{"formula": "bixbyite In2O3", "sg": "#206", "case": "substitutional Li on the In site, q = 0, point group C2", "xc": "RPBE at r2SCAN's lattice", "average Li–O bond length (4 bonds of the defect Li, 80-site supercell, single k-point) [Å]": 2.073, "bond length r(O–O) in the defect center (80-site supercell, one k point) [Å]": 1.515}
{"formula": "Mo(CO)6 on Si0.5Ge0.5(100) with Si–OH and Ge–H on every dimer, arranged on alternate sides of the row", "case": "intact molecule, surface coverage 0.82 nm^-2", "xc": "r2SCAN+rVV10", "remark": "not checked against measurements; one random arrangement of the alloy", "ΔE_ads (negative means binding) [eV]": -0.62}